Within r2SCAN, Zr₂ZnAl [I4/mmm] is found to have an energy of formation of -0.39 eV/atom.
Y2IrGa3 [P63/mmc] was studied in r²SCAN+SOC (remark: doubtful: it includes the strain energy of another functional's geometry), where its energy of formation equals -0.83 eV/atom.
Within PBEsol, NbNi2Al [P4/mmm] is found to have an energy of formation of -0.45 eV/atom.
Within PBEsol, Y2IrIn [P4/mmm] is found to have an energy of formation of -0.68 eV/atom.
LaMnSbO₆ [P312] was studied in PBEsol, where its energy of formation equals -2.22 eV/atom.
Within r2SCAN, Mg₂ZrRh [P4mm] is found to have an energy of formation of -0.39 eV/atom.
VMoP2 [P-3m1] was studied in MS1, where its energy of formation equals -0.67 eV/atom.
Nb₂WCu₂Al₄ [Cm] was studied in SevenNet-l3i5 (machine-learned potential), where its energy of formation equals -0.20 eV/atom.
Within r²SCAN+D3(BJ), magnesium orthogermanate (Mg₂GeO₄) [P-3m1] is found to have an energy of formation of -2.58 eV/atom.
Within PBEsol, Hf₃ZrCr₂Mn₆ [R3m] is found to have an energy of formation of -0.24 eV/atom.
Within SCAN+rVV10, Sc₂MoO₆ [P4₂/mnm] (remark: doubtful: it includes the strain energy of another functional's geometry) is found to have an energy of formation of -3.17 eV/atom.
Ba₄PdAu [C2/c] was studied in PBEsol, where its energy of formation equals -0.41 eV/atom.